Computed values

At the r²SCAN shifted to the HSE06 gap level, monoclinic Bi₆MgO₁₅P₂ in C2, No. 5 shows a n (λ = 589 nm, E nearly ⊥ bc) of 2.11, an index of refraction for b-polarized light (589 nm) of 2.16 and a 589 nm refractive index for polarization 3° off the c-axis of 2.16. According to r²SCAN, trigonal SnIn₂La₃ in P3̄m1, No. 164 has a reflectance at 450 nm of 56 %, a reflectance at 550 nm of 57 %, a reflectance at 633 nm of 62 % and a reflectance at 650 nm of 63 %. According to r²SCAN, orthorhombic Co₂Tb₃Ge₃ in Cmcm, No. 63 has a total moment (4f moments not included) of 0.00 μB per formula unit. According to r²SCAN+rVV10, CsRbTlBi in Imm2 has an ε′(633 nm) of 5.4 and an Im(ε) at 633 nm of 6.5. According to r²SCAN, cubic Au₃Cs₄ in I4̄3d, No. 220 has a calculated energy band gap of 0.00 eV. According to r²SCAN, monoclinic Sc₆C₂NS₂ in C2/m, No. 12 has an imaginary part of the interband dielectric function at 0.5 eV of 22, an imaginary part of the interband dielectric function at 0.75 eV of 16, an imaginary part of the interband dielectric function at 1 eV of 8.9, an imaginary part of the interband dielectric function at 1.25 eV of 4.6, an imaginary part of the interband dielectric function at 1.5 eV of 3.6 and an imaginary part of the interband dielectric function at 2 eV of 7.7. At the r²SCAN level, PdCu6Ag in P4/mmm shows an absorption cross section per unit volume of a small sphere in water from 400 to 700 nm of 24 μm²/μm³ and an absorption cross section per unit volume of a small sphere in water from 700 to 1350 nm of 3.1 μm²/μm³. According to r²SCAN, Ca3Mg2Pd4 in C2/m has an absorption cross section per unit volume of a small sphere in water from 400 to 700 nm of 33 μm²/μm³ and an absorption cross section per unit volume of a small sphere in water from 700 to 1350 nm of 6.5 μm²/μm³. At the r²SCAN level, triclinic Ru₄O₃F₉ in P1, No. 1 shows a m*_DOS (electrons) of 3.9 mₑ, an electron effective density of states (Nc) at 300 K of 1.9e+20 cm^-3, a spacing of the two lowest conduction bands in the spin channel of the CBM of 0.06 eV, a m_h* of 21 mₑ, a hole DOS mass m_dh of 11 mₑ and a valence band effective density of states N_v at 300 K of 8.9e+20 cm^-3. According to r²SCAN+U, triclinic Ni₆O₇ in P1̄, No. 2 has a hole effective mass along a direction 5° from [11̄0] of 2.4 mₑ and a hole effective mass along a direction 4° from [110] of 5.7 mₑ. According to r²SCAN, orthorhombic ULiNa₂Se₄ in Fmmm, No. 69 has a ⟨q_Bader⟩(Na) of 0.86 e, a ⟨q_Bader⟩(Li) of 0.91 e, a ⟨q_Bader⟩(U) of 2.02 e and a ⟨q_Bader⟩(Se) of -1.16 e. At the r²SCAN level, rhombohedral ZnCu₂PtSc₄ in R3̄m, No. 166 (remark: metallic, and in good metals electrons carry most of the heat) shows a B/G of 2.17, a longitudinal sound velocity of 4.97 km/s, a v_t of 2.66 km/s, a mean sound speed of 2.97 km/s, a Debye temperature T_D of 340 K and a minimal lattice thermal conductivity (k_min) of 0.85 W/(m K).